Calculated properties

We ran r2SCAN meta-GGA on orthorhombic Rh₂GeBi [Pmc2₁] and found that its Rh 4d partial density of states at the Fermi level per eV per Rh atom is 0.19, its Ge 4s partial density of states at the Fermi level per eV per Ge atom is 0.021, its Ge 4p partial density of states at the Fermi level per eV per Ge atom is 0.14, its Bi 6s partial density of states at the Fermi level per eV per Bi atom is 0.021 and its Bi 6p partial density of states at the Fermi level per eV per Bi atom is 0.12.
When Sc5Mg4Ga [P4/mmm] is calculated with r2SCAN meta-GGA, the Sc 3d partial density of states at the Fermi level per eV per Sc atom is 1.21, the Ga 4s partial density of states at the Fermi level per eV per Ga atom is 0.017 and the Ga 4p partial density of states at the Fermi level per eV per Ga atom is 0.25.
We ran r2SCAN meta-GGA on orthorhombic Ca₈Zn₂In [Imm2] and found that its Ca 3d partial density of states at the Fermi level per eV per Ca atom is 0.53, its Zn 3d partial density of states at the Fermi level per eV per Zn atom is 0.003, its In 5s partial density of states at the Fermi level per eV per In atom is 0.006 and its In 5p partial density of states at the Fermi level per eV per In atom is 0.52.
We ran r2SCAN+rVV10 on monoclinic In₃Sn₄Te₈ [C2/m] and found that its In 5s partial density of states at the Fermi level per eV per In atom is 0.23, its In 5p partial density of states at the Fermi level per eV per In atom is 0.11, its Sn 5s partial density of states at the Fermi level per eV per Sn atom is 0.19, its Sn 5p partial density of states at the Fermi level per eV per Sn atom is 0.15, its Te 5s partial density of states at the Fermi level per eV per Te atom is 0.014 and its Te 5p partial density of states at the Fermi level per eV per Te atom is 0.34.
We ran r2SCAN meta-GGA on tetragonal NbV₂Pd₉ [P4/mmm] and found that its Nb 4d partial density of states at the Fermi level per eV per Nb atom is 0.51, its V 3d partial density of states at the Fermi level per eV per V atom is 1.53 and its Pd 4d partial density of states at the Fermi level per eV per Pd atom is 0.19.
We ran r2SCAN meta-GGA on Ca2LaCu2Al7 [R-3m] and found that its Ca 3d partial density of states at the Fermi level per eV per Ca atom is 0.42, its La 5d partial density of states at the Fermi level per eV per La atom is 0.68, its La 4f partial density of states at the Fermi level per eV per La atom is 0.078, its Cu 3d partial density of states at the Fermi level per eV per Cu atom is 0.072 and its Al 3p partial density of states at the Fermi level per eV per Al atom is 0.29.
When tetragonal La₄Ag₅Sb₇ [I4̄2m] is calculated with r2SCAN+rVV10, the La 5d partial density of states at the Fermi level per eV per La atom is 0.15, the La 4f partial density of states at the Fermi level per eV per La atom is 0.043, the Ag 4d partial density of states at the Fermi level per eV per Ag atom is 0.023, the Sb 5s partial density of states at the Fermi level per eV per Sb atom is 0.016 and the Sb 5p partial density of states at the Fermi level per eV per Sb atom is 0.20.
When tetragonal LaMgCu₂Zn [I4̄m2] is calculated with r2SCAN meta-GGA, the La 5d partial density of states at the Fermi level per eV per La atom is 1.25, the La 4f partial density of states at the Fermi level per eV per La atom is 0.14, the Cu 3d partial density of states at the Fermi level per eV per Cu atom is 0.089 and the Zn 3d partial density of states at the Fermi level per eV per Zn atom is 0.007.
We ran r2SCAN meta-GGA on orthorhombic HgCd₃O₄ [Pmn2₁] and found that its Hg 5d partial density of states at the Fermi level per eV per Hg atom is 0.005, its Cd 4d partial density of states at the Fermi level per eV per Cd atom is 0.002 and its O 2p partial density of states at the Fermi level per eV per O atom is 0.013.
We ran r2SCAN meta-GGA on ThGe2 [Cmcm] and found that its Th 6d partial density of states at the Fermi level per eV per Th atom is 0.35, its Th 5f partial density of states at the Fermi level per eV per Th atom is 0.19, its Ge 4s partial density of states at the Fermi level per eV per Ge atom is 0.023 and its Ge 4p partial density of states at the Fermi level per eV per Ge atom is 0.19.
When tetragonal Ti₂SiAs₃ [P4̄m2] is calculated with r2SCAN meta-GGA, the Ti 3d partial density of states at the Fermi level per eV per Ti atom is 0.51, the Si 3p partial density of states at the Fermi level per eV per Si atom is 0.10, the As 4s partial density of states at the Fermi level per eV per As atom is 0.018 and the As 4p partial density of states at the Fermi level per eV per As atom is 0.16.
When monoclinic BaIn₃Bi₄ [C2/m] is calculated with r2SCAN+rVV10, the Ba 5d partial density of states at the Fermi level per eV per Ba atom is 0.24, the In 5s partial density of states at the Fermi level per eV per In atom is 0.13, the In 5p partial density of states at the Fermi level per eV per In atom is 0.23, the Bi 6s partial density of states at the Fermi level per eV per Bi atom is 0.041 and the Bi 6p partial density of states at the Fermi level per eV per Bi atom is 0.43.
When orthorhombic Np₃Rh₄P₄ [Immm] is calculated with r2SCAN meta-GGA, the Np 6d partial density of states at the Fermi level per eV per Np atom is 0.33, the Np 5f partial density of states at the Fermi level per eV per Np atom is 0.74, the Rh 4d partial density of states at the Fermi level per eV per Rh atom is 0.42 and the P 3p partial density of states at the Fermi level per eV per P atom is 0.19.
When monoclinic La₅Pt₂Ge₅ [C2/m] is calculated with r2SCAN meta-GGA, the La 5d partial density of states at the Fermi level per eV per La atom is 0.36, the La 4f partial density of states at the Fermi level per eV per La atom is 0.063, the Pt 5d partial density of states at the Fermi level per eV per Pt atom is 0.24, the Ge 4s partial density of states at the Fermi level per eV per Ge atom is 0.033 and the Ge 4p partial density of states at the Fermi level per eV per Ge atom is 0.40.
We ran r2SCAN meta-GGA on orthorhombic Ca₂FeIr₂ [Immm] and found that its Ca 3d partial density of states at the Fermi level per eV per Ca atom is 0.23, its Fe 3d partial density of states at the Fermi level per eV per Fe atom is 0.65 and its Ir 5d partial density of states at the Fermi level per eV per Ir atom is 1.16.
When monoclinic La₈PdAu₂ [C2/m] is calculated with r2SCAN meta-GGA, the La 5d partial density of states at the Fermi level per eV per La atom is 0.84, the La 4f partial density of states at the Fermi level per eV per La atom is 0.11, the Pd 4d partial density of states at the Fermi level per eV per Pd atom is 0.16 and the Au 5d partial density of states at the Fermi level per eV per Au atom is 0.059.